With LDA, we obtain for Al₂Ga₃P₆Tl in P3m1 a hole mass (harmonic mean over directions) of 0.288 m_e.

Calculations on AlAuCdS₃ in Cm with GGA-PBEsol (remark: doubtful) yield a hole mass (harmonic mean over directions) of 0.219 m_e.

With r2SCAN+D3(BJ), we obtain for Ca3Al2GaSi2NbO14 in C2 (remark: doubtful) a hole mass (harmonic mean over directions) of 3.312 m_e.

Calculations on Cu₂GaInTe₄ in I-42m with r2SCAN+D3(BJ)-ATM yield a hole mass (harmonic mean over directions) of 0.128 m_e.

With GGA-PBEsol, we obtain for GeMg₂O₈SnZn₂ in C2/m a hole mass (harmonic mean over directions) of 1.672 m_e, a shear modulus (Hill average) of 75.09 GPa, a Young's modulus (Hill average) of 193.8 GPa, a highest zone-centre vibration of the computed cell of 659.2 cm⁻¹, an energy of mixing from MgZnSnO4 and MgZnGeO4 in the Imma structure of 9.205 meV/atom and a Poisson's ratio (Hill average) of 0.290.

With GGA-PBEsol, we obtain for MgO₄Y₂ in Cmcm a hole mass (harmonic mean over directions) of 1.102 m_e.

With r²SCAN, we obtain for Be₂Cd₆Se₅Te₃ in P3m1 a hole mass (harmonic mean over directions) of 0.313 m_e.

With optB88-vdW, we obtain for GeLi₂SSe₂ in Imm2 a hole mass (harmonic mean over directions) of 0.804 m_e.

With GGA-PBEsol, we obtain for La4S2TeSeH4 in C2/m a hole mass (harmonic mean over directions) of 0.686 m_e, a shear modulus (Hill average) of 52.16 GPa, a Young's modulus (Hill average) of 128.1 GPa, a highest zone-centre vibration of the computed cell of 1080 cm⁻¹, an energy of mixing from La2SSeH2 and La2STeH2 in the P-3m1 structure of 10.88 meV/atom and a Poisson's ratio (Hill average) of 0.228.

Calculations on Mo₃S₂Se₃Te in Cm with TASK yield a hole mass (harmonic mean over directions) of 0.944 m_e.

With LDA, we obtain for GaK₂O₄Y in P2/m (remark: doubtful) a hole mass (harmonic mean over directions) of 1.002 m_e.

Calculations on MgSSe₄TeZn₅ in Cm with GGA-PBEsol yield a hole mass (harmonic mean over directions) of 0.404 m_e, a shear modulus (Hill average) of 24.14 GPa, a Young's modulus (Hill average) of 63.80 GPa, a highest zone-centre vibration of the computed cell of 356.5 cm⁻¹, an energy of mixing from MgZn5S2Se4 and MgZn5Te2Se4 in the Cm structure of 19.59 meV/atom and a Poisson's ratio (Hill average) of 0.321.

Calculations on CdCsLiO₂ in C2/m with WC (remark: doubtful) yield a hole mass (harmonic mean over directions) of 1.595 m_e.

Calculations on Ca₄Cl₅F₃ in Pm with GGA-PBEsol (remark: doubtful) yield a hole mass (harmonic mean over directions) of 3.218 m_e.

Calculations on Al₄GaN₄P in P1 with LMBJ (remark: doubtful) yield a hole mass (harmonic mean over directions) of 1.416 m_e.

With r²SCAN, we obtain for CaCs₂Te₂ in Ibam a hole mass (harmonic mean over directions) of 1.181 m_e.

Calculations on Cu2ZnSiO4 in C2/m with r²SCAN (remark: doubtful) yield a hole mass (harmonic mean over directions) of 2.153 m_e.

With r²SCAN, we obtain for Ga2AlBN4 in P-42m a hole mass (harmonic mean over directions) of 0.601 m_e, a shear modulus (Hill average) of 151.0 GPa, a Young's modulus (Hill average) of 372.8 GPa, an elastic constant C11 of 374.1 GPa and an elastic constant C12 of 162.4 GPa.

Calculations on Cd₇S₂Se₂Te₃ in R3m with r²SCAN yield a hole mass (harmonic mean over directions) of 0.281 m_e.

Calculations on InKO₈W₂ in P-3m1 with r²SCAN (remark: doubtful) yield a hole mass (harmonic mean over directions) of 2.771 m_e.

Calculations on BeCl₃Rb in Cmc2₁ with r2SCAN+D3(BJ) yield a hole mass (harmonic mean over directions) of 1.891 m_e.

Calculations on Ca3BeN2O in P4/mmm with SCAN yield a hole mass (harmonic mean over directions) of 0.750 m_e.

With vdW-DF, we obtain for Ag₂Cs₃KP₂ in Pm a hole mass (harmonic mean over directions) of 1.806 m_e.

Calculations on At₄Ca₄ClF₃ in I-42m with rVV10 yield a hole mass (harmonic mean over directions) of 0.756 m_e, a shear modulus (Hill average) of 13.23 GPa, a Young's modulus (Hill average) of 33.97 GPa, a highest zone-centre vibration of the computed cell of 308.4 cm⁻¹ and a Poisson's ratio (Hill average) of 0.284.